Simulation summary

formula  system  functional  remark  log10 of the equilibrium fractional coverage by the intact molecule, ignoring reactions (250 °C)
methyl-terminated amorphous SiO2 with residual OH (2.8 Si-CH3 and 1.4 OH per nm²), a model of SiOCH  bis(ethylcyclopentadienyl)ruthenium adsorbed on a full inhibitor layer of (tert-butyl)(dimethylamino)dimethylsilane (bound by SiMe2(tBu)(NMe2) + H* → SiC6H15* + C2H7N; 0.7 per nm²), at a gas pressure of 10 Pa, in a 1.45 nm² simulation cell  transition-state theory on ωB97M-V//r2SCAN+rVV10  not checked against measurements; one patch of a glass that a learned potential made; the slab may have a lower form; with estimated vibrations  -6.3